1. hydroxylated monoclinic HfO2(-111), with 2.3 terminal OH and 2.3 bridging OH per nm², intact adsorbed SiF2, coverage 0.76 per nm²: r2SCAN on r2SCAN+rVV10 geometries E_vac(with adsorbate) − E_vac(without adsorbate) 0.12 eV